Q: What does GW (G0W0 from PBE) give for zinc-blende BP (F-43m)?
A: The calculated band gap is 2.00 eV.
In the lab, it shows a band gap of 2.0 eV (adamantine, 300 K).

Task: estimate the HSE06@PBE result for InTl2Br3 (Cmmm).
Answer: calculated band gap 1.73 eV

Task: estimate the WC result for Zr3TaN4 (R-3m).
Answer: calculated band gap 0.00 eV

Task: estimate the PBE0 result for BaCO3 (P63/mmc).
Answer: calculated band gap 6.36 eV